DFT results

## MgMoO₄Sc in Imma, #74
r²SCAN+U results
b-axis hole mass m_h,b: 1.6 m₀
hole effective mass along the a axis: 3.0 m₀
hole effective mass along [001]: 16 m₀